{"compound": "gaseous Co(EtCp)F⁺", "system": "triplet, cation of: (ethylcyclopentadienyl)fluorocobalt", "method": "ωB97X-D3(BJ)", "remark": "a ground state's spin is unsure", "Hirshfeld charge on the Co atom [e]": 0.54, "Hirshfeld charge on the ethylcyclopentadienyl ligand [e]": 0.73, "Hirshfeld charge on the F atom [e]": -0.27, "Hirshfeld spin population on the Co atom": 2.34, "Hirshfeld spin population on the ethylcyclopentadienyl ligand": -0.47, "Hirshfeld spin population on the F atom": 0.14}
{"compound": "gaseous Co(EtCp)(OH)⁻", "system": "triplet, anion of: (ethylcyclopentadienyl)(hydroxo)cobalt", "method": "ωB97X-D3(BJ)", "Hirshfeld charge on the Co atom [e]": 0.01, "Hirshfeld charge on the ethylcyclopentadienyl ligand [e]": -0.59, "Hirshfeld charge on the hydroxo ligand [e]": -0.42, "Hirshfeld spin population on the Co atom": 1.86, "Hirshfeld spin population on the ethylcyclopentadienyl ligand": 0.06, "Hirshfeld spin population on the hydroxo ligand": 0.08}